Computed values

SOGGA gives a substitutional Sb impurity at the Sn site (site 2 of 3) in ordered Sn0.6Ge0.4 (F222) (1 in 18) (remark: doubtful: it includes the strain energy of another functional's geometry) an energy of substitution of 0.54 eV.
vdW-DF-cx gives a substitutional Nb impurity at the Ti site in Ti2GaN MAX phase (1 in 16) (remark: doubtful: it includes the strain energy of another functional's geometry) an energy of substitution of 1.04 eV.